Crystal, System, Functional, Remark, Result
reaction Ir(acac)(CO)₂* → Ir(CO)₂* + acac* on Ir(211) precovered with 7.7 NH per nm², "1.82 nm² cell, acac: acetylacetonate", r2SCAN+rVV10//rev-vdW-DF2, the same calculation in rev-vdW-DF2 missed its lab check on clean surfaces' barriers; it may split as it lands, reaction barrier measured from the adsorbed reactant 0.38 eV
the reaction SiIOCH(CH3)2* → CH3CH(CH3)O* + SiI* on Si/Ti-terminated C54-TiSi2(131) (axes a < b < c), -, r2SCAN+rVV10//rev-vdW-DF2, the same calculation in rev-vdW-DF2 missed its lab check, reaction barrier measured from the adsorbed reactant 0.48 eV
reaction Cu(hfac)(cod)* → Cu(cod)* + hfac* on Al-terminated θ-CuAl2(001) precovered with 21.9 Cu per nm², "1.83 nm² cell, cod: 1,5-cyclooctadiene, hfac: hexafluoroacetylacetonate", r2SCAN+rVV10//rev-vdW-DF2, the same calculation in rev-vdW-DF2 missed its lab check on clean surfaces' barriers; the surface itself rearranges; the layer rearranges into a lower form than its reference; an adsorbed state may be short-lived; it may split as it lands; the saddle has no imaginary mode on a rigid slab; counts from the reactant's rearranged layer; the layer is metastable; an earlier saddle may be higher; the top lies below the separated reactants or products, reaction barrier measured from the adsorbed reactant -0.02 eV
RuH₂(PF₃)₄* → RuH(PF₃)₄* + H* over Al-terminated RuAl(100) in the presence of 4.3 C₂H₅ per nm², supercell area of 1.61 nm², r2SCAN+rVV10//rev-vdW-DF2, "the same calculation in rev-vdW-DF2 missed its lab check on clean surfaces' barriers; an adsorbed state may be short-lived; only a state on top of the layer, and a chemisorbed one may have been missed; the program warned about an electronic state", reaction barrier measured from the adsorbed reactant 1.25 eV
reaction Rh(MeCp)(chd)* → Rh(cyclo[C(CH2)CHCHCHCH])(chd)* + H* on Rh(211) precovered with 11.2 H per nm², "1.78 nm² cell, chd: 1,3-cyclohexadiene", r2SCAN+rVV10//rev-vdW-DF2, "the same calculation in rev-vdW-DF2 missed its lab check on clean surfaces' barriers; an adsorbate's ring lies on the surface, and has nearly left its metal; the saddle has no imaginary mode on a rigid slab; the slab's lower magnetic state isn't used", reaction barrier measured from the adsorbed reactant 0.71 eV
AlH₂F* → AlHF* + H* on the Al-terminated NiAl(100) surface, -, RPBE//rev-vdW-DF2, -, reaction barrier measured from the adsorbed reactant 0.39 eV; TS energy vs. gas-phase reactant -1.80 eV
HCOOH* → COOH* + H* on Ru(0001) already carrying 2.0 × 10¹⁴ CH₂CHCHCH₂/cm², supercell area of 1.02 nm², rev-vdW-DF2, this method missed its lab check on clean surfaces' barriers, "reaction barrier measured from the adsorbed reactant 0.26 eV; E_TS − E(separately adsorbed products) 1.12 eV; E_TS(covered) − E_TS(clean), both relative to the gas phase 0.04 eV"
the reaction Al(C2H5)F* → AlF* + C2H5* on Al-terminated Ni2Al3(10-11), -, RPBE//rev-vdW-DF2, "the barrier may be too low, as DFT didn't follow the whole path", reaction barrier measured from the adsorbed reactant 0.52 eV
reaction AlH3(N(CH3)3)* → AlH2(N(CH3)3)* + H* on Mo(110) precovered with 2.3 (Cp) per nm², supercell area of 1.75 nm², optB88-vdW//rev-vdW-DF2, the same calculation in rev-vdW-DF2 missed its lab check on clean surfaces' barriers; it may split as it lands, reaction barrier measured from the adsorbed reactant 0.15 eV
the reaction Pt(CH2CHCH2)2* → Pt(CH2CHCH2)* + CH2CHCH2* on Si-terminated PtSi(011) (axes b < a < c) precovered with 17.7 Pt per nm², 1.58 nm² cell, rev-vdW-DF2, this method missed its lab check on clean surfaces' barriers; the surface itself rearranges, reaction barrier measured from the adsorbed reactant 0.29 eV; TS energy vs. gas-phase reactant -3.06 eV
COOH* → CO₂* + H* on Al/Cu-terminated η2-CuAl(001) (axes b < c < a), -, r2SCAN+rVV10//rev-vdW-DF2, the same calculation in rev-vdW-DF2 missed its lab check, reaction barrier measured from the adsorbed reactant 1.08 eV
reaction HfH(cyclo[CCHCHCHCH])Cp(NH)* → Hf(cyclo[CCHCHCHCH])Cp(NH)* + H* on Hf/N-terminated HfN(100), -, r2SCAN+rVV10//rev-vdW-DF2, the same calculation in rev-vdW-DF2 missed its lab check, reaction barrier measured from the adsorbed reactant 0.72 eV
acac(ads) → CH₃CCHC(CH₃)O(ads) + O(ads) on CoSi₂(110) with mixed Co/Si termination, acac: acetylacetonate, optB88-vdW//rev-vdW-DF2, the same calculation in rev-vdW-DF2 missed its lab check, reaction barrier measured from the adsorbed reactant 0.59 eV
Ni(CH₂CHCH₂)₂* → Ni(CH₂CHCH₂)(CH₂CCH₂)* + H* over Si-terminated NiSi₂(111) in the presence of 2.6 N(CH₃)₂ per nm², supercell area of 1.15 nm², RPBE//rev-vdW-DF2, "the barrier may be too low, as DFT didn't follow the whole path; the reactant is unbound in this method, so this means little", reaction barrier measured from the adsorbed reactant 1.48 eV
the reaction Zn(C2H5)2* → Zn(C2H5)* + C2H5* on W(110), -, optB88-vdW//rev-vdW-DF2, the same calculation in rev-vdW-DF2 missed its lab check; it probably has a faster way to split, reaction barrier measured from the adsorbed reactant 0.00 eV; TS energy vs. gas-phase reactant -1.80 eV